DFT results

Task: estimate the r²SCAN result for ScAl2N3 (P3m1).
Answer: volume 11.7 Å³/atom

Task: estimate the SevenNet-0 (machine-learned potential) result for Hf2Pd (I4/mmm) (-0.5% biaxial strain in the (001) plane).
Answer: energy difference ΔE with respect to the unstrained lattice 0.375 meV per atom and mean biaxial stress (tension positive) -0.605 GPa